According to DFT-PBEsol, the Br<sub>C</sub> defect in 4H-silicon carbide (4H polytype, hexagonal (h) C site, charge +3) (remark: from a small supercell, whose images affect the defect strongly) has a smallest eigenvalue of the on-site force-constant matrix of Br of 13.6 eV/Å², a Br self-force constant in the principal direction of intermediate stiffness of 13.8 eV/Å² and an on-site force constant of Br along the stiffest direction of 13.8 eV/Å².